1. NbPt7 (Fm-3m): AM05 heat of formation -0.3 eV per atom
2. Co-Pd-Mn compound Co<sub>4</sub>PdMn (Cm): DFT-PBEsol (remark: doubtful) heat of formation 0.1 eV per atom
3. Nb<sub>4</sub>C<sub>5</sub> (niobium carbide) (I4/m): DFT-r2SCAN heat of formation -0.2 eV per atom
4. CsGaCl<sub>3</sub> (cesium gallium chloride) (Pm-3m): MACE-MPA-0 (machine-learned potential) heat of formation -1.5 eV per atom
5. Hf3Ru4N7 (C2/m): DFT (LDA) (remark: doubtful: it includes the strain energy of another functional's geometry) heat of formation -1.0 eV per atom
6. ULa2O6 (P-3m1): DFT-PBEsol heat of formation -3.4 eV per atom
7. HSbSe2 (C2/m): PET-OMat-S+D3(BJ) (machine-learned potential) heat of formation -0.1 eV per atom
8. Zr<sub>2</sub>NiSi<sub>2</sub> (zirconium nickel silicide) (Immm): RPA@r2SCAN heat of formation -0.9 eV per atom
9. Y<sub>2</sub>TiFe<sub>3</sub>Ge<sub>4</sub> (yttrium titanium iron germanide) (C222): MACE-MPA-0 (machine-learned potential) heat of formation -0.5 eV per atom
10. Pb3HgSe4 (P1): DFT-PBEsol heat of formation -0.4 eV per atom
11. K<sub>2</sub>HgSnS<sub>2</sub>Te<sub>2</sub> (Fmm2): DFT-r2SCAN heat of formation -0.6 eV per atom
12. Cs<sub>2</sub>Ba<sub>2</sub>STe<sub>2</sub> (C2/m): DFT-HSE06 heat of formation -1.6 eV per atom
13. Hf<sub>2</sub>MoSe<sub>3</sub>Te<sub>3</sub> (P3m1): r2SCAN+rVV10 heat of formation -0.9 eV per atom
14. ordered Cs<sub>1.5</sub>Rb<sub>0.5</sub>O (P-4m2): DFT-PBEsol heat of formation -1.0 eV per atom
15. YWAs<sub>3</sub> (yttrium tungsten arsenide) (P2<sub>1</sub>/m): MS2 (remark: doubtful: it includes the strain energy of another functional's geometry) heat of formation -0.1 eV per atom
16. Cd<sub>6</sub>HgTe<sub>7</sub> (cadmium mercury telluride) (R3m): AM05 (remark: doubtful: it includes the strain energy of another functional's geometry) heat of formation -0.3 eV per atom
17. TaCo4Ga3 (I4/mmm): DFT-PBEsol heat of formation -0.4 eV per atom
18. ordered InSnSb<sub>0.25</sub>P<sub>0.75</sub> (P-43m): r2SCAN+rVV10 (remark: doubtful: it includes the strain energy of another functional's geometry) heat of formation 0.4 eV per atom
19. Cs2Hg2S3 (C2/m): PET-OMAD-S (machine-learned potential) heat of formation -0.7 eV per atom
20. CaMgZr<sub>2</sub>O<sub>6</sub> (calcium magnesium zirconium oxide) (Pmn2<sub>1</sub>): DFT-PBEsol heat of formation -3.3 eV per atom
21. CuO (copper oxide) (P6<sub>3</sub>mc): RPA@r2SCAN heat of formation -0.5 eV per atom; vs measured: CuO (monoclinic, C2/c): formation enthalpy = -0.8043 eV/atom (298 K)
22. HfMoCN (P3m1): MACE-MPA-0 (machine-learned potential) heat of formation -0.4 eV per atom
23. Ag-Mg-In compound Ag<sub>4</sub>Mg<sub>5</sub>In (P4/mmm): DFT-r2SCAN heat of formation -0.2 eV per atom
24. Sn<sub>6</sub>In<sub>6</sub>P<sub>2</sub>N (C2/m): DFT-r2SCAN heat of formation 0.2 eV per atom